DFT results

Ag2B2SeS3 (C2), at 600 K | r²SCAN | phonon frequency below which 50% of the heat is carried for a grain size of 100 nm: 66 cm-1 | phonon frequency below which 90% of the heat is carried for a grain size of 100 nm: 384 cm-1
Cs2Ag2TiS4 (P42/mcm) | r²SCAN+rVV10 | square root of the per-axis mean-square displacement (MSD) of Cs at 0 K: 0.048 Å | square root of the per-axis mean-square displacement (MSD) of Ag at 0 K: 0.051 Å | square root of the per-axis mean-square displacement (MSD) of Ti at 0 K: 0.044 Å | square root of the per-axis mean-square displacement (MSD) of S at 0 K: 0.056 Å
SrGa2Te4 (I422) | r²SCAN+rVV10 and r²SCAN | wavenumber of the most intense Raman band: 141 cm-1 | percentage of the total Raman spectral area in the strongest line: 50 | Raman efficiency dS/dΩ of the most intense line: 25000 ×10⁻⁹ per cm per sr | Raman efficiency summed over all modes: 50000 ×10⁻⁹ per cm per sr | directionally averaged high-frequency permittivity: 8.39
ScNbSi2O8 (I-4m2) | r²SCAN | elastic stiffness C11: 420 GPa | elastic stiffness C12: 76.6 GPa | elastic stiffness C13: 156 GPa | elastic stiffness C33: 492 GPa | elastic stiffness C44: 111 GPa | elastic stiffness C66: 58.8 GPa
BaZnB2O5 (C2), holes | HSE06 + spin-orbit coupling | Seebeck coefficient (1e+18 cm⁻³ doping, 900 K): 817 μV K⁻¹ | Seebeck coefficient (1e+19 cm⁻³ doping, 900 K): 618 μV K⁻¹ | Seebeck coefficient (1e+20 cm⁻³ doping, 900 K): 420 μV K⁻¹ | Seebeck coefficient (1e+21 cm⁻³ doping, 900 K): 220 μV K⁻¹
LaSb5O12 (R-3m) | r²SCAN | mean onsite force constant of the lanthanum atoms: 152 N/m | mean onsite force constant of the antimony atoms: 482 N/m | mean onsite force constant of the oxygen atoms: 228 N/m
MoTe4Br (P-1), negative charge carriers (e⁻) | r²SCAN + spin-orbit coupling (remark: The undoped crystal's own electrons and holes change the coefficient by 10 μV/K or more up to 10¹⁸ per cm³ at 900 K, and the second set's often at heavier doping and lower temperature too. Those values hang on the gap, and on giving electrons and holes the same relaxation time. r2SCAN usually makes a gap too narrow. HSE06 gives these bands a gap of 1.29 eV) | maximum S²σ/τ at 300 K: 15 ×10¹⁰ W/(m K² s) | maximum S²σ/τ at 600 K: 33 ×10¹⁰ W/(m K² s) | maximum S²σ/τ at 900 K: 40 ×10¹⁰ W/(m K² s)
CrTiTaO6 (P42nm) | r²SCAN+U | phonon free energy Fph(50 K): 73 meV per atom | phonon free energy Fph(100 K): 72 meV per atom | phonon free energy Fph(200 K): 64 meV per atom | phonon free energy Fph(298 K): 51 meV per atom | phonon free energy Fph(600 K): -27 meV per atom | phonon free energy Fph(1000 K): -184 meV per atom
Ca2FeTaO6 (P21/c), at 300 K | r²SCAN+U | size of cubic forces relative to harmonic forces in per cent for classical thermal motion: 15 | percent of heat-carrying phonon scattering due to four-phonon processes: 7 | percentage contribution of tunneling to thermal conductivity: 12
CuFeSe2 (P-42m), for T = 300 K | r²SCAN | size of cubic forces relative to harmonic forces in per cent for classical thermal motion: 23 | percent of heat-carrying phonon scattering due to four-phonon processes: 16 | percentage contribution of tunneling to thermal conductivity: 3
Zr2ON2 (I4/mmm) | r²SCAN | zirconium phonon band centre: 241 cm-1 | oxygen phonon band centre: 356 cm-1 | nitrogen phonon band centre: 523 cm-1
Ba3MgSb2O9 (P-3m1) | r²SCAN | r.m.s. amplitude of thermal vibration of Ba along the c-axis at T = 298 K: 0.071 Å | square root of the mean-square displacement (MSD) of Ba along an axis normal to c at 298 K: 0.071 Å | r.m.s. amplitude of thermal vibration of Mg along the c-axis at T = 298 K: 0.074 Å | square root of the mean-square displacement (MSD) of Mg along an axis normal to c at 298 K: 0.073 Å | r.m.s. amplitude of thermal vibration of Sb along the c-axis at T = 298 K: 0.050 Å | square root of the mean-square displacement (MSD) of Sb along an axis normal to c at 298 K: 0.052 Å
BaCuSi2O6 (I41/acd) | r²SCAN | r.m.s. amplitude of thermal vibration of O along the c-axis at T = 298 K: 0.123 Å | square root of the mean-square displacement (MSD) of O along an axis normal to c at 298 K: 0.109 Å
SrRuO3 (P21/m), for T = 600 K | r²SCAN | frequency at 50% cumulative lattice thermal conductivity: 77 cm-1 | frequency at 90% cumulative lattice thermal conductivity: 249 cm-1
C18H26K2N2O4S4 (P-1), hole-type charge carriers | r²SCAN + spin-orbit coupling (remark: The holes are so heavy that they may hop rather than move in bands, which the calculation assumes) | maximum S²σ/τ at 300 K: 1.8 ×10¹⁰ W/(m K² s) | maximum S²σ/τ at 600 K: 1.7 ×10¹⁰ W/(m K² s) | maximum S²σ/τ at 900 K: 1.5 ×10¹⁰ W/(m K² s)
Y4C3 (I-43d) | r²SCAN | wavenumber of the most intense Raman band: 128 cm-1 | percentage of the total Raman spectral area in the strongest line: 55 | Raman efficiency dS/dΩ of the most intense line: 27000 ×10⁻⁹ per cm per sr | Raman efficiency summed over all modes: 49000 ×10⁻⁹ per cm per sr | directionally averaged high-frequency permittivity: 13.75